Calculated properties

Os₂RuZr₆ (space group No. 139)
functional: revTPSS
volume: 19 Å³/atom

Ti₃MgN₄ (space group No. 139)
functional: r2SCAN, for the best-conducting or the mean polarisation
remark: above a zero of ε1 at 1.89 eV that is too damped to count
ħω_p of the lowest plasmon (most conductive polarisation or polarisation average): 12.05 eV

PdAs2 (space group Pnnm)
functional: r²SCAN
formation energy: -0.3 eV atom⁻¹

ZrMgTe₂I₂ (space group No. 164)
functional: r2SCAN+D4
mass per unit volume: 5.17 g/cm³
decomposition energy ΔEd (compound minus competing phases): 11 meV/atom

GeW₂O₆ (space group No. 14)
functional: r2SCAN+U
shear modulus of elasticity: 109 GPa
elastic modulus: 285 GPa

TiNiCu₂O₄ (space group No. 13)
functional: r2SCAN+U
largest atom-resolved magnetic moment: 1.67 μ_B
saturation magnetic polarisation Js: 0.00 T
energetic preference for ferromagnetism over the lowest-lying alternative ordering: -3 meV per magnetic atom

SnGe3Se4 (space group R3)
functional: B3LYP
remark: without LO-TO splitting
top zone-centre optical mode: 201 cm^-1

half-Heusler NbIrGe (space group F-43m)
functional: HSE
formation energy: -0.8 eV atom⁻¹

Bi₈Sn₂CuCo₉Zr₁₀ (space group No. 81), temperature: 300
functional: r²SCAN
r2SCAN-BTE phonon thermal conductivity at 300 K, maximised over all directions: 11.35 W m-1 K-1
isotopically pure average lattice thermal conductivity at 300 K (r2SCAN, BTE): 9.82 W m-1 K-1
four-phonon contribution to the total scattering rate of heat-carrying phonons at 300 K (BTE, r2SCAN): 2.6 %
r2SCAN BTE mean free path Λ50 at 50% thermal conductivity accumulation at 300 K: 75.5 nm
κL along a at 300 K (BTE, r2SCAN): 8.78 W m-1 K-1
component of the lattice thermal conductivity tensor along b at 300 K (DFT-r2SCAN, BTE): 8.78 W m-1 K-1

Au₂SbAsTe₂ (space group No. 1)
functional: r2SCAN+rVV10
mass per unit volume: 8.89 g/cm³
decomposition energy ΔEd (compound minus competing phases): 18 meV/atom
E_coh: 3.15 eV atom⁻¹
electronic density of states at the Fermi level N(EF): 0.18 per eV per atom

Na2PdV2O7 (space group C2/c)
functional: HSE
calculated lowest direct bandgap: 2.59 eV
calculated band gap in the presence of spin-orbit coupling: 2.58 eV

Be₄MgTeSe₄ (space group No. 82)
functional: r2SCAN+rVV10
net spin moment: 0.0 μB per atom

ZrSc₂KO₂N₂ (space group No. 166)
functional: r2SCAN+rVV10
reflectance contrast between polarisations at 633 nm: 33 points

CdBiI₂ (space group No. 164), temperature: 300
functional: r2SCAN+rVV10
κL along c at 300 K (r2SCAN-BTE): 0.25 W m-1 K-1

Th₃PoO₈ (space group No. 166), (101̄4) surface plane
functional: r²SCAN
surface energy γ: 0.9 J/m2

IrTa (space group No. 51), (111) surface plane
functional: r²SCAN
vacuum work function: 4.4 eV